Simulation summary

With TPSS, we obtain for Mn2N (P6_3/mmc) (+3.6% biaxial strain in the (0001) plane) an average volume per atom of 9.1 Å³ per atom. Calculations on In3Pd2Cu (P4/mmm) with PET-MAD-S 1.6 (machine-learned potential) yield an average volume per atom of 17.2 Å³ per atom. With HSE, we obtain for CaSrBa2O4 (P2/m) (+3.6% shear strain between [100] and [010]) a calculated Eg (direct) of 3.592 eV. Calculations on TiZrHf2N4 (P3m1) with PET-OMAD-S (machine-learned potential) yield an E_f of -1.88 eV per atom.